P₂S₃ (space group Pmn2₁), sheet, 3-layer slab by HSE06+D3 → electron affinity (EA) 3.28 eV
Al₄CuPdY₂(010) surface (space group Amm2), 4.2-Å-thick slab by DFT-PBEsol → electron work function 3.94 eV
Au6Zn8Sn (space group R-3) by DFT (LDA) → electronic density of states near the Fermi level (within about 0.4 eV) 0.249 states/eV per atom
Ni₂PtIrZr₄Ge₈ (space group Cm) by DFT-PBEsol → mean bond length at the Pt site for 6-fold coordination 2.526 Å, mean bond length at the Ir site for 6-fold coordination 2.492 Å
ZrWSi, (001) film, about 8 Å thick (on the ordered crystal's own axes), with Hf for the outermost Zr by MS1 → electronic density of states near the Fermi level (within about 0.2 eV) 0.605 states/eV per atom
NiTeO₂ (space group R3̄m), F_O center, substituted fraction x = 1/16 by DFT-r2SCAN → a 3.153 Å, c 18.64 Å, average distance from the impurity site to the 4 nearest atoms 2.192 Å, change in average atomic volume 1.240 %
CuNiCo(110) surface (space group P4mm), 6.9-Å-thick slab by HISS → electron work function 4.19 eV
GaAl2PSb2 (space group Cm), (010) surface, 8.4 Å film by DFT-PBEsol → surface formation energy 0.65 J/m²